[HSE03] LaCoSb2 (space group P4/nmm), (101) slab, 4.0-Å-thick slab: density of states within about 0.2 eV of the Fermi energy = 0.212 states/eV per atom, spin polarization P close to the Fermi level = 8.50 %, largest local magnetic moment (spin contribution) = 1.922 μ_B
[r2SCAN] Ruddlesden-Popper Ba2SnO4 (space group I4/mmm), point defect Nb(Sn), 1 of 5 replaced: net spin magnetisation per cell = 1 μ_B, largest local magnetic moment (spin contribution) = 0.534 μ_B